carbon dioxide (Fm-3m, cubic) / PBEsol / heat of formation 2.11 eV atom⁻¹
Al2CuPd (P-3m1, trigonal) / PET-OMAD-S (machine-learned potential) / heat of formation -0.31 eV atom⁻¹
InAg2Au (P3m1, trigonal) / RPBE / heat of formation -0.01 eV atom⁻¹
Al3P5N8 (Pmm2, orthorhombic) / rev-vdW-DF2 / heat of formation 0.02 eV atom⁻¹
TiC3O8 (C2, monoclinic) / MACE-MPA-0 (machine-learned potential) / heat of formation -1.52 eV atom⁻¹
LaAgI4 (Pmc21, orthorhombic) / PET-MAD-S 1.6 (machine-learned potential) / heat of formation -1.38 eV atom⁻¹
MoHfCN (P3m1, trigonal) / optB88-vdW (remark: doubtful: it includes the strain energy of another functional's geometry) / heat of formation -0.90 eV atom⁻¹
Al5P3N2 (R3m, rhombohedral) / PET-MAD-S 1.6 (machine-learned potential) / heat of formation -0.74 eV atom⁻¹
Ti2CN (P4/mmm) / PBE (remark: doubtful: it includes the strain energy of another functional's geometry) / heat of formation -1.32 eV atom⁻¹
B2 AlPd / r²SCAN+SOC (remark: doubtful: it includes the strain energy of another functional's geometry) / heat of formation -0.90 eV atom⁻¹ [lab value: AlPd (phase not stated): formation enthalpy = -180 kJ/mol]
Ni2CoAs3 (Cmc21, orthorhombic) / PBE / heat of formation -0.29 eV atom⁻¹
gamma′-Fe4C (Pm-3m) / r2SCAN (remark: doubtful) / heat of formation 0.14 eV atom⁻¹
Sn2Pd2Cu3Ag (R3m, rhombohedral) / MACE-MPA-0 (machine-learned potential) / heat of formation -0.13 eV atom⁻¹
Fe4TbSm3O12 (P-42m, tetragonal) / PBE+U / heat of formation -2.78 eV atom⁻¹
VZrSr2O6 (P4/mmm, tetragonal) / r2SCAN (remark: doubtful: it includes the strain energy of another functional's geometry) / heat of formation -3.25 eV atom⁻¹
InGaAlSb3 (Imm2) / PW91 (remark: doubtful: it includes the strain energy of another functional's geometry) / heat of formation -0.16 eV atom⁻¹
Sn2SSe (Pmn21, orthorhombic) / vdW-DF / heat of formation -0.57 eV atom⁻¹
ZnAgLa2 (P4/mmm, tetragonal) / SCAN (remark: doubtful: it includes the strain energy of another functional's geometry) / heat of formation -0.34 eV atom⁻¹
AlScYN3 (P21, monoclinic) / SevenNet-l3i5 (machine-learned potential) / heat of formation -1.55 eV atom⁻¹
Be3CaO4 (P-62c, hexagonal) / MACE-MPA-0 (machine-learned potential) / heat of formation -2.88 eV atom⁻¹
h-tungstic oxide (P6/mmm, hexagonal) / PBE / heat of formation -2.14 eV atom⁻¹ [lab value: WO3 (P21/c): formation enthalpy = -201.45 kcal/mol (298 K, yellow form)]
Pt4S2Se3Te3 (P3m1) / r²SCAN+D3(BJ) / heat of formation -0.40 eV atom⁻¹
Cd2Ni3Co3N2 (Pmmm, orthorhombic) / r2SCAN (remark: doubtful: it includes the strain energy of another functional's geometry) / heat of formation -0.01 eV atom⁻¹
SnSiO4 (P-421m, tetragonal) / LDA / heat of formation -2.45 eV atom⁻¹
Zn3SSe2 (P3m1, trigonal) / r2SCAN (remark: doubtful: it includes the strain energy of another functional's geometry) / heat of formation -0.89 eV atom⁻¹
AlGa2PAs2 (Cm, monoclinic) / r2SCAN / heat of formation -0.53 eV atom⁻¹
Cu2MnAgF7 (C2/m, monoclinic) / PBE+U / heat of formation -2.02 eV atom⁻¹
MnBO3 (R-3) / PBEsol / heat of formation -2.06 eV atom⁻¹
CoTiGe2 (Pmn21, orthorhombic) / AM05 / heat of formation -0.37 eV atom⁻¹
Ga6Fe6Nd (Immm, orthorhombic) / PBE / heat of formation -0.28 eV atom⁻¹
Bi2Se2ICl (Pmn21, orthorhombic) / r²SCAN+D3(BJ) / heat of formation -0.69 eV atom⁻¹
Bi2Pt3Se2 (I213, cubic) / r2SCAN (remark: doubtful: it includes the strain energy of another functional's geometry) / heat of formation -0.34 eV atom⁻¹